DFT results

| crystal | system | method | remark | result |
|---|---|---|---|---|
| HCOOH* → HCOO* + H* on Ru(10-15) with 1.2 2,3-dimethylbutadiene molecules per nm² preadsorbed | 1.69 nm² cell, dmbd: 2,3-dimethylbutadiene | optB88-vdW//rev-vdW-DF2 | the same calculation in rev-vdW-DF2 missed its lab check on clean surfaces' barriers | reverse activation barrier from the separately adsorbed products 1.79 eV |
| the reaction Si2H6* → 2 SiH3* on Mo(321) precovered with 3.0 (CH3)3CN per nm² | 1.67 nm² cell | RPBE//rev-vdW-DF2 | the layer has a lower arrangement that the search missed; the layer rearranges into a higher form than its reference, and a lower one may exist; the search may have missed a lower arrangement of the layer; the path may rise further; only an estimate, as no saddle converged; further bonds break past the saddle | reverse activation barrier from the separately adsorbed products 3.72 eV; energy of the transition state relative to the gas-phase reactant 0.17 eV |
| dissociation of adsorbed HCl into adsorbed Cl and H on Si-terminated PtSi(011) (lattice axes ordered b < a < c) precovered with 7.6 Pt per nm² | 1.58 nm² cell | rev-vdW-DF2 | this method missed its lab check on clean surfaces' barriers; the surface itself rearranges; the layer rearranges into a lower form than its reference; the layer has a lower arrangement that the search missed; the saddle has no imaginary mode on a rigid slab | reverse activation barrier from the separately adsorbed products 1.51 eV |